Task: estimate the PET-OMat-S (machine-learned potential) result for RuNi₃Sn₄ (R3).
Answer: lowest q = 0 optical phonon frequency ν_opt (minus sign if imaginary) 84.96 cm⁻¹

Task: estimate the DFT-PBE result for ScCu₂InO₄ (P3̄m1).
Answer: lowest q = 0 optical phonon frequency ν_opt (minus sign if imaginary) 45.03 cm⁻¹